Computed values

Compound  System  Method  Remark  min. Ge-Si bond distance [Å]  Longest Ge–Si bond length [Å]  Surface–adsorbate Ge–Al bond length [Å]
(100)-oriented Si₀.₅Ge₀.₅ with a bare surface (tilted dimers, p(2×2) superstructure)  surface Ge atom (bonded to 3 Si, and to Al of the adsorbate; 0.3 Å below the adsorbate-free surface's top heavy atom) beside reacted AlEt3 (split into C4H10Al (on Ge) and C2H5 (on Si)), at a coverage of 0.82/nm²  r²SCAN+rVV10  one random arrangement of the alloy; other products may be lower  2.42  2.45  2.45